Calculations on CoPd₃ [C2/m] with EAM (force field) yield a V/N of 14.0 A^3/atom.
Calculations on K3Na3Bi2 [P3m1] with PET-OMat-S (machine-learned potential) yield a lowest optical-branch frequency at the BZ center (negative for an imaginary mode) of 30.12 1/cm.